Simulation summary

- Ir<sub>7</sub>RhNi<sub>2</sub> in P3m1: PET-OMat-S (machine-learned potential) volume per atom 13.9 Å^3/atom
- Cu<sub>2</sub>SnTe<sub>3</sub> in Imm2, +0.5% biaxial strain in the (010) plane: r²SCAN+SOC volume per atom 28.9 Å^3/atom
- Zr<sub>2</sub>CoAu<sub>3</sub> in P4mm: r2SCAN total magnetic moment per atom 0.12 Bohr magnetons per atom
- SrRuAs in P4/nmm: BEEF-vdW computed band gap 0.00 eV
- YGa<sub>2</sub>AlN<sub>4</sub> in I-4: r²SCAN-L volume per atom 12.7 Å^3/atom
- MgLuNi<sub>2</sub>P<sub>2</sub> in P-3m1: PBEsol volume per atom 14.9 Å^3/atom
- BaIn<sub>2</sub>O<sub>4</sub> in I4/mmm: SCAN m<sub>h</sub>* (harmonic average over directions) 1.470 m_0
- NiWSb<sub>2</sub> in P6<sub>3</sub>/mmc: HSE06 elastic stiffness c33 235.2 GPa, elastic stiffness c44 121.7 GPa, Poisson's ratio (Voigt–Reuss–Hill average) 0.287, longitudinal acoustic velocity (polycrystalline average) 4.728 km/s, transverse sound velocity v<sub>t</sub> of the polycrystalline aggregate 2.584 km/s, θ<sub>D</sub>^el 325.1 K